First-principles data

PBE0 run on Al₂As₂Ga₃N₃ in #5 (remark: doubtful: it includes the strain energy of another functional's geometry) finished: ΔH_mix relative to Ga₅N₃As₂ (C2) and Al₅N₃As₂ (C2) = 19.29 meV/atom
MS-PBEl run on Al₃As₂Ga₂N₃ in #5 finished: ΔH_mix relative to Ga₅N₃As₂ (C2) and Al₅N₃As₂ (C2) = 35.08 meV/atom